Calculated properties

When the initial uptake of MoCl5 after the inhibitor acetylacetone (enol) (100 Pa; a full layer wherever it stays) on pristine W(110) compared with an amorphous Si₃N₄ surface carrying 4.3 NH₂ and 4.3 NH groups per nm² (precursor at 10 Pa) is calculated with transition-state theory on r2SCAN+rVV10 (no better than guessing on published processes) (remark: this method missed its lab check on sticking probabilities; first steps on ideal surfaces, not a film's selectivity; one patch of a glass that a learned potential made; the slab has a lower form; this approach missed its lab check on selectivity; uptake on Si3N4 may be too high; uptake on W(110) is rough), the log10 of the uptake rate ratio of W(110) to Si₃N₄ at 250 °C is -0.2.